Calculated properties

At the HSE06 level, the (110) surface of TaSe4 (P4/mcc) (8.3 Å film) shows a computed band gap of 0.0 eV.
According to HSE06, a (100) slab of cesium sodium mercury telluride (CsNaHgTe2) (I-4m2) (7.1 Å thick film) has a computed band gap of 1.1 eV.
According to B1WC, Tl2Ga2S3Te (Pm) has a computed band gap of 0.8 eV.
According to HSE06, a (110) slab of titanium niobium arsenide (TiNb2As) (I-4) (14.4 Å thick film) has a computed band gap of 0.0 eV.
At the HSE06 level, Ag2Al2S3O (C2) shows a computed band gap of 3.0 eV.
According to DD-PBE0, GaB5N6 (P-62m) has a computed band gap of 5.2 eV.
According to optB86b-vdW, RbO2F2 (C2/m) has a computed band gap of 0.0 eV.
At the r2SCAN+SOC level, the (11-20) surface of La3GeS2 (P-3m1) (8.5 Å film) shows a computed band gap of 0.0 eV.
According to HSE03, the (110) surface of Nb5Cr4Fe (P4/mmm) (4.3 Å film) has a computed band gap of 0.0 eV.
According to HSE06, the (11-20) ZnAl4As4Se surface (R3m) (6.0 Å thick film) has a computed band gap of 1.0 eV.
According to LDA, a (110) slab of rubidium thallium sulfide (RbTlS) (C2/m) (16.8 Å thick film) has a computed band gap of 1.4 eV.
According to HSE06, chalcopyrite CdSnP2 (I-42d) has a computed band gap of 1.2 eV. As measured, it has a band gap of 1.17 eV (chalcopyrite, 298 K, direct).
According to HSE06, a (11-20) slab of lithium yttrium arsenide (Li3YAs2) (P-3m1) (12.6 Å thick film) has a computed band gap of 1.2 eV.
According to HSE06, a (10-10) slab of platinum arsenide (PtAs) (P6_3/mmc) (6.7 Å thick film) has a computed band gap of 0.0 eV.
At the HSE06 level, Mo2Pd10CuAg3 intermetallic (Amm2) shows a computed band gap of 0.0 eV.
According to AM05, CoNiCu3 (Cm) has a computed band gap of 0.0 eV.
According to r2SCAN+D3(BJ), a freestanding sheet of In5Ga3Te2Se6 (Cm) (number of layers: 1) has a computed band gap of 2.0 eV.
According to HSEsol, a (10-10) thin film of Y2RhGa3 intermetallic (thickness t ≈ 14 Å (ordered-cell indices), In substitution at the outermost Ga sites) has a computed band gap of 0.0 eV.
At the PBEsol level, a (001) slab of titanium vanadium silicide (TiVSi4) (C2/m) (7.1 Å thick film) shows a computed band gap of 0.0 eV.
At the r2SCAN+D3(BJ)+SOC level, a sheet of Hf3SnSe6Te2 (Cm) (2 layers) shows a computed band gap of 0.0 eV.
At the SCAN+rVV10 level, a (0001) slab of Ni3Fe intermetallic (P6_3/mmc) (4.0 Å thick film) shows a computed band gap of 0.0 eV.
At the HSE06 level, Rh8Ni (I4/mmm) shows a computed band gap of 0.0 eV.
At the N12-SX level, the (100) SnGe2Se2Te surface (Cmc2_1) (8.7 Å thick film) shows a computed band gap of 1.2 eV.
According to HSEsol, the (110) surface of Y2ZrAs3 (I4/mmm) (11.3 Å film) has a computed band gap of 0.0 eV.